Computed values

Formula, Space group, Functional, Formation energy per atom [eV/atom]
Pb3C2O6F2, #8, r²SCAN+rVV10, -1.77